DFT results

crystal & system & method & remark & energy relative to the wurtzite phase [meV per formula unit] \\
\hline
sphalerite-structure AlN:(Ca,Ge) with 4.17 at.% Ca and 4.17 at.% Ge relative to all cations & stress-free, one quasi-random Al44Ca2Ge2N48 cell & DFT-PBEsol & not checked against measurements & 57.7 \\
layered hexagonal ZnO alloyed with Li and Al (25% and 25% of the cation sublattice, respectively), flat layers imposed & stress-free, one quasi-random Zn24Li12Al12O48 cell & DFT (LDA) & not checked against measurements & 47.3 \\
rock salt Al0.75Sc0.25N with Ti on 8.33% of the cation sites and C on 8.33% of the anion sites & stress-free, one quasi-random Al32Sc12Ti4C4N44 cell & DFT-r2SCAN & the same calculation in r2SCAN+rVV10 missed its lab check & 163.2 \\
calcium-doped ZnS, rocksalt phase, doping level 33.3% of cation sites & stress-free, one quasi-random Zn32Ca16S48 cell & r2SCAN+rVV10 & this method missed its lab check & 138.3 \\
rock salt AlN with Zn on 25% of the cation sites and Ge on 25% of the cation sites & stress-free, one quasi-random Al24Zn12Ge12N48 cell & DFT-PBEsol & the same calculation in r2SCAN+rVV10 missed its lab check & 482.2 \\
layered hexagonal (held flat) AlN with As on 8.33% of the anion sites & stress-free, Al48N44As4 cell & HSE06 on r2SCAN+rVV10 geometries & not checked against measurements & 341.5 \\
sphalerite-structure GaN:(Zn,W) with 25 at.% Zn and 8.33 at.% W relative to all cations & stress-free, one quasi-random Ga32Zn12W4N48 cell & r2SCAN+rVV10 & not checked against measurements & -41.7 \\
zb-AlN with 2.08% P on the anion sublattice & stress-free, Al48PN47 cell & DFT (LDA) & not checked against measurements & 42.3 \\
layered hexagonal AlN alloyed with Sr and Sn (8.33% and 8.33% of the cation sublattice, respectively), flat layers imposed & stress-free, one quasi-random Al40Sr4Sn4N48 cell & r2SCAN+rVV10 & not checked against measurements & 308.3 \\
rock salt ZnO with Ce on 4.17% of the cation sites and compensating vacancies on 4.17% of the cation sites & stress-free, one quasi-random Zn44Ce2O48 cell & HSE06 on r2SCAN+rVV10 geometries & the same calculation in r2SCAN+rVV10 missed its lab check & 217.8 \\
P-doped layered hexagonal Al$_{0.75}$Sc$_{0.25}$N, held flat, with P on 2.08% of anion sites & stress-free, one quasi-random Al36Sc12PN47 cell & DFT (LDA) & not checked against measurements & 107.9 \\
layered hexagonal Zn$_{0.67}$Mg$_{0.33}$O with Sc donors on 8.33% of the cation sublattice and compensating metal-site vacancies on 4.17% of it, flat layers imposed & stress-free, one quasi-random Zn26Mg16Sc4O48 cell & r2SCAN+rVV10 & not checked against measurements & -9.0 \\
rocksalt Al$_{0.75}$Sc$_{0.25}$N co-doped with 2.08% Hf on the cation sublattice and 2.08% C on the anion sublattice & stress-free, one quasi-random Al35Sc12HfCN47 cell & r2SCAN+rVV10 & this method missed its lab check & 152.1 \\
layered hexagonal (held flat) GaN with Li on 12.5% of the cation sites and P on 12.5% of the cation sites & stress-free, one quasi-random Ga36Li6P6N48 cell & r2SCAN+rVV10 & not checked against measurements & 353.0 \\
Y-substituted AlN (layered hexagonal, no buckling allowed, 25 cation% Y in total, packed plane by plane into adjoining basal planes) & stress-free, Al36Y12N48 cell & HSE06 on r2SCAN+rVV10 geometries & not checked against measurements & 293.9 \\
layered hexagonal (held flat) ZnO with Li on 8.33% of the cation sites and compensating vacancies on 4.17% of the O sites & stress-free, one quasi-random Zn44Li4O46 cell & DFT-r2SCAN & not checked against measurements & 87.6 \\